Simulation summary

Task: estimate the DD-PBE0 + transition-state theory with r2SCAN prefactors result for an O vacancy in amorphous InGaZnO4 (cooled at 3 K/ps) (mean over sites) (remark: a learned potential made the glass; not checked against measurements; in r2SCAN it would probably ionise first at most sites; a larger cell would probably lower r2SCAN's barrier at most sites).
Answer: log10 of the vacancy jump rate in Hz at 100 °C, lowest-barrier jump, charge state 0 -10.3, log10 of the vacancy jump rate in Hz at 250 °C, lowest-barrier jump, charge state 0 -3.3 and log10 of the vacancy jump rate in Hz at 400 °C, lowest-barrier jump, charge state 0 0.5

Task: estimate the HSE06 (relaxed in HSE06) + transition-state theory with r2SCAN prefactors result for two H sitting in one O vacancy of amorphous Ga-Zn oxide having Ga:Zn = 2:1 (avg. over sites) (remark: a learned potential made the glass; not checked against measurements).
Answer: common logarithm of the lowest-barrier rate per second for one of two metal-bound H moving to form a hydroxyl, the other H staying on metal, q = 0, 100 °C -9.1, common logarithm of the lowest-barrier rate per second for one of two metal-bound H moving to form a hydroxyl, the other H staying on metal, q = 0, 250 °C -2.7 and common logarithm of the lowest-barrier rate per second for one of two metal-bound H moving to form a hydroxyl, the other H staying on metal, q = 0, 400 °C 1.0